Simulation summary

Q: What does rev-vdW-DF2 give for O–P bond cleavage in adsorbed PO on Pt(111), leaving O* and P*?
A: The O–P distance in the transition state, breaking bond is 2.21 Å, the magnitude of the imaginary frequency at the transition state in the rigid-slab approximation is 242 1/cm, the net Bader charge of the adsorbate at the transition state is -0.13 e and the zero-point energy correction to the forward activation energy is -0.05 eV.